Q: What does rev-vdW-DF2 give for an isolated sheet of Ga2TeS (space group R3m, #160) (2 layers) (remark: doubtful: the gap is so narrow that the bands may be inverted)?
A: The mean electron mass is 0.17 m_e.

Q: What does DFT (LDA) give for Ni at the Al position (Ni_{Al}) (site 2 of 3) in GaAl3B2P6 (space group Cm, #8) (1 in 9) (remark: doubtful)?
A: The net spin moment of the cell is 0.356 μB and the largest spin moment on one atom is 0.134 μB.

Q: What does DFT-PBEsol give for a neutral Sb vacancy (site 1 of 4) in GaAl2Sb3 (space group Cm) (36-atom cell, from the pure elements) (remark: doubtful)?
A: The defect formation energy is 2.89 eV.

Task: estimate the DFT-PBEsol result for C at the N position (C_{N}) (site 4 of 4) in GaAl3N4 (space group P3m1, #156) (under +3% of biaxial strain in the (0001) plane, 6.25% C) (remark: doubtful).
Answer: net spin moment of the cell 1 μB and largest spin moment on one atom 0.340 μB

Q: What does PBE+D3(BJ) give for In substituting for Sn in HfSnS4 (space group P-3m1) (1 in 4)?
A: The substitution energy is 0.84 eV.

Task: estimate the DFT-PBE result for the (010) facet of orthorhombic PtSi (7.2 Å film).
Answer: density of states within about 0.2 eV of the Fermi level 0.375 states/eV per atom

Task: estimate the optB88-vdW result for InGaSeTe (space group Cm, #8) (remark: doubtful: the gap is so narrow that the bands may be inverted).
Answer: hole mass (harmonic mean over directions) 0.117 m_e

Q: What does GW (G0W0 from PBE) give for S (space group P3_121, #152)?
A: The theoretical band gap is 3.07 eV.
Experimentally, S (Fddd) has a band gap of 2.65 eV (direct).

Q: What does DFT (r2SCAN) give for vanadium at the Ti position in HfTiSi2 (space group R-3m, #166) (1 in 8) (remark: doubtful: it includes the strain energy of another functional's geometry)?
A: The substitution energy is 1.06 eV.

Task: estimate the DFT (LDA) result for a neutral Al self-interstitial (Al_{i}) in ZnAl6SiN8 (space group Pm, #6) (32-atom cell) (remark: doubtful).
Answer: net spin moment of the cell 0.000 μB and largest spin moment on one atom 0.000 μB

Q: What does DFT (LDA) give for the (11-20) surface of Al2PAs (space group R3m) (6.0 Å film)?
A: The theoretical band gap is 0.30 eV.

Task: estimate the DFT-PBEsol result for CoCuSi4 (space group R-3m, #166) (remark: doubtful: it includes the strain energy of another functional's geometry).
Answer: energy of formation -0.20 eV/atom